Calculated properties

B2GP-PLYP-D3(BJ)//ωB97X-D3(BJ) predicts that gaseous Rh(O)H2⁺ (triplet, rearranged, cation of: dihydridooxorhodium) (remark: the singlet is spin-contaminated, so the true gap is probably about twice this) has a ΔE(triplet → singlet) excluding zero-point energy of 0.11 eV. r²SCAN+rVV10 predicts that tetrakis(dimethylamido)hafnium adsorbed on a full inhibitor layer of butanethiol (bound by BuSH → C4H9S* + ½ H2; 5.7 per nm²) on clean Ru(0001) surface (supercell area of 1.57 nm²) (remark: not checked against measurements) has a ΔE_ads for the molecularly adsorbed state (negative = stable) of -0.58 eV. DD-r²SCAN gives the Ru_Hf defect in monoclinic HfO2 in P21/c (M_tot = 3 μ_B at q = +1, M_tot = 2 μ_B at q = 0) (remark: the host also self-traps holes; such values missed their lab check) an E_em^vert (h⁺ capture, initial q = 0) of 1.40 eV and a Franck-Condon photoionization energy for hole release from charge +1 of 3.07 eV. ωB97M-V//ωB97X-D3(BJ) predicts that the gas-phase dissociation AlMe(dmae)⁺ → Al(dmae)⁺ + CH3 (dmae: 2-dimethylaminoethoxo) (remark: not checked against measurements) has a dissociation energy at 0 K of 3.82 eV. HSE06 on r²SCAN geometries gives an O atom (bonded to 3 Ga; 3.66 Å from the defect) at interstitial H (charge -1; as a hydroxyl; nearest metals Ga at 2.4 Å, Ga at 2.5 Å, Ga at 2.5 Å, Ga at 2.6 Å and Ga at 2.7 Å) in amorphous form of Ga2O3 (remark: such values missed their lab check; a learned potential made the glass; metals trap two of the electrons, and in HSE06 such forms are almost never as stable as charge +1; includes a lasting rearrangement of the glass) a C_Q(¹⁷O) of 6.29 MHz. r²SCAN+rVV10 gives a regular B-N bond near the interface of h-BN on monolayer WSe2 (1.9 Å into the h-BN from interface 1, total charge 0, reaction: among the atoms of B-N + H2, a step that breaks H-H and forms B-H and N-H) (remark: one path at one site in one model; may include a change elsewhere in the stack; not checked against measurements) an energy change of the reaction (products minus reactants) of 1.34 eV. rev-vdW-DF2 gives Hf adatom on a freestanding 1T-phase SnS2 monolayer (remark: a carrier spreads over the cell; such values missed their lab check) a double donor level (+2/+1) above E_v of 0.41 eV, a double donor level (+2/+1) below E_c of 1.07 eV and an ε(+2/+1) vs. vacuum of -6.53 eV. RPBE//rev-vdW-DF2 gives splitting of chemisorbed CHNH2 into adsorbed CNH2 and a hydrogen adatom on Al-terminated Al3Ti(110) a barrier height from the adsorbed reactant to the transition state of 0.69 eV. r²SCAN-D4//ωB97X-D3(BJ) gives gaseous Cu(NH3) (name: amminecopper) (remark: not checked against measurements) a vertical ionization energy of 6.21 eV, an adiabatic IP of 6.08 eV and a vertical EA of 0.31 eV. HSE06-D3(BJ)//r²SCAN+rVV10 with a ωB97M-V cluster correction predicts that the etch step (*Si)3Si• + CF4(g) → (*Si)3SiF + CF3(g) (the dangling bond taking F from CF4) on Si(111) with a monolayer of H (one on each outermost Si atom) (in-plane cell area of 1.15 nm²) (remark: not checked against measurements) has a reactant adsorption energy (negative if bound) of -0.11 eV, a reaction energy from separated reactants to separated products of -0.21 eV, a reaction energy from separated reactants to adsorbed products of -0.35 eV and an energy required to desorb the volatile reaction product of 0.15 eV. r²SCAN+rVV10 gives a C atom (bonded to 3 H and C) of intact adsorbed EtCOOH on bare Cu(111) (coverage 1.14 per nm²) a C-H bond distance of 1.09 Å, a bond length d(C-C) of 1.52 Å and a height along the surface normal, measured from the adsorbate-free slab's topmost heavy atom of 4.6 Å. HSE06+rVV10 on r²SCAN+rVV10 geometries predicts that single Ag adatom on a free-standing pristine InSe monolayer (remark: the same calculation in r2SCAN+rVV10 missed its lab check; may not be converged) has an E_bind at the most favourable binding site, free-atom reference, positive when bound of 0.76 eV and a ΔE_TS for atom permeation, referenced to the gas-phase atom of 0.12 eV.